crystal & symmetry & system & experimental value & theory & remark & result \\
\hline
ordered Ba1.5Sr0.5NF & Cm & (010)-oriented surface, atoms: as cut & - & r2SCAN & - & semilocal ionisation energy 3.15 eV; semilocal electron affinity 1.63 eV \\
CdBe4Te5 & I-4 & (312)-oriented surface & - & r²SCAN+rVV10 & - & semilocal ionisation energy 5.41 eV; semilocal electron affinity 3.04 eV \\
Cu2BeSnS4 & I-4 & (102)-oriented surface & - & r²SCAN+rVV10 & - & semilocal ionisation energy 5.61 eV; semilocal electron affinity 4.70 eV \\
Na2Mg3F8 & C2/m & (100)-oriented surface, atoms: as cut & - & r²SCAN+rVV10 & - & semilocal ionisation energy 6.09 eV; semilocal electron affinity -1.55 eV \\
zinc-blende CdS & - & (110)-oriented surface & CdS (P63mc): electron affinity = 4.5 eV; CdS (phase not stated): ionisation energy = 6.7 eV (single crystal, (110) face, 1x1 surface) & r²SCAN+rVV10 & - & semilocal ionisation energy 6.30 eV; semilocal electron affinity 4.81 eV \\
wolframite InTaO4 & P2/c & (100)-oriented surface & - & r²SCAN+rVV10 & - & semilocal ionisation energy 6.10 eV; semilocal electron affinity 1.81 eV \\
K2Ca2Si2O7 & C2/m & (001)-oriented surface & - & r²SCAN+rVV10 & - & semilocal ionisation energy 4.35 eV; semilocal electron affinity 0.27 eV \\
La2MgNiO6 & R-3 & (11-20)-oriented surface, atoms: as cut, against: InP & - & r²SCAN+U+rVV10 & - & semilocal ionisation energy 7.84 eV; semilocal electron affinity 6.17 eV; barrier for electrons from InP without a hybrid -1.85 eV; barrier for holes from InP without a hybrid 2.46 eV; limiting barrier from InP without a hybrid -1.85 eV \\
Tl2PbMo2O8 & R-3m & (11-20)-oriented surface, against: GaAs & - & r²SCAN+rVV10 & the crystal distorts in a learned potential & semilocal ionisation energy 6.74 eV; semilocal electron affinity 3.28 eV \\
Lu2Ge2O7 & C2/m & (110)-oriented surface, atoms: as cut & - & r2SCAN & - & semilocal ionisation energy 7.32 eV; semilocal electron affinity 2.82 eV \\
Rb2SnO2S & Cmcm & (010)-oriented surface, against: Si & - & r²SCAN+rVV10 & - & semilocal ionisation energy 5.48 eV; semilocal electron affinity 2.73 eV \\
ScSbS3 & P2_1/m & (001)-oriented surface & - & r²SCAN+rVV10 & - & semilocal ionisation energy 5.71 eV; semilocal electron affinity 4.82 eV \\
CaNb2O6 & Pmma & (100)-oriented surface & - & r2SCAN & - & semilocal ionisation energy 5.97 eV; semilocal electron affinity 3.26 eV \\
ordered BeTe0.5Se0.5 & P-4m2 & (100)-oriented surface & - & r²SCAN+rVV10 & - & semilocal ionisation energy 5.59 eV; semilocal electron affinity 3.37 eV \\
BaLa7Mg5Nb3O24 & P1 & (100) surface, against: InP & - & r2SCAN & - & semilocal ionisation energy 5.73 eV; semilocal electron affinity 1.97 eV \\
beta-NaFeO2-type LiGaS2 & - & (010)-oriented surface, atoms: as cut & - & r²SCAN+rVV10 & - & semilocal ionisation energy 6.12 eV; semilocal electron affinity 2.45 eV \\
Hf3SnO8 & P2 & (100)-oriented surface & - & r2SCAN & - & semilocal ionisation energy 8.17 eV; semilocal electron affinity 3.76 eV \\
ZnTiN2 & Pna21 & (100) surface, against: water & - & r²SCAN+rVV10 & - & semilocal ionisation energy 4.83 eV; semilocal electron affinity 2.15 eV \\
ordered GeTe0.5Se0.5 & R3m & (11-20)-oriented surface & - & r²SCAN+rVV10 & - & semilocal ionisation energy 4.71 eV; semilocal electron affinity 4.14 eV \\
ordered MgTe0.25Se0.75 & P-43m & (110)-oriented surface & - & r2SCAN & from the mean of two faces 0.3 eV apart & semilocal ionisation energy 6.36 eV; semilocal electron affinity 3.64 eV \\
ZrGe2O6 & P4_2/mnm & (101)-oriented surface & - & r²SCAN+rVV10 & - & semilocal ionisation energy 7.79 eV; semilocal electron affinity 4.56 eV \\
Ca2TiO4 & Pbam & (111)-oriented surface, atoms: as cut & - & r2SCAN & - & semilocal ionisation energy 5.70 eV; semilocal electron affinity 2.60 eV \\
ZrSi2O6 & C2/c & (100)-oriented surface, against: InP & - & r2SCAN & - & semilocal ionisation energy 8.76 eV; semilocal electron affinity 3.17 eV \\
ordered ZnSe0.8S0.2 & I-4 & (120)-oriented surface, against: water & - & r²SCAN+rVV10 & - & semilocal ionisation energy 6.02 eV; semilocal electron affinity 4.00 eV \\
LiBiS2 & R-3m & (10-14) surface, atoms: as cut & - & r²SCAN+rVV10 & - & semilocal ionisation energy 5.01 eV; semilocal electron affinity 3.29 eV \\
CdAlSbTe & R3m & (11-20)-oriented surface & - & r²SCAN+D3 & - & semilocal ionisation energy 5.17 eV; semilocal electron affinity 3.63 eV \\
zinc-blende GeSi & F-43m & (110) surface, atoms: as cut, against: water & - & r²SCAN+rVV10 & - & semilocal ionisation energy 5.24 eV; semilocal electron affinity 4.52 eV \\
Li2ZrS3 & C2/m & (001)-oriented surface, against: Si & - & r²SCAN+rVV10 & about 1.3 eV more on a face of like energy & semilocal ionisation energy 4.55 eV; semilocal electron affinity 2.81 eV \\
Pb3(AsO4)2 & P2_1/c & (010)-oriented surface & - & r2SCAN & - & semilocal ionisation energy 6.69 eV; semilocal electron affinity 2.76 eV \\
CF-type CaAl2O4 & - & (001)-oriented surface & - & r²SCAN+rVV10 & about 2.4 eV less on a face of like energy & semilocal ionisation energy 6.91 eV; semilocal electron affinity 1.46 eV \\
Y3Sn6N11 & P4bm & (100)-oriented surface, atoms: as cut & - & r²SCAN+rVV10 & - & semilocal ionisation energy 4.98 eV; semilocal electron affinity 3.69 eV \\
half-Heusler ZrNiSn & - & (110)-oriented surface & - & r²SCAN+rVV10 & - & semilocal ionisation energy 4.57 eV; semilocal electron affinity 3.95 eV \\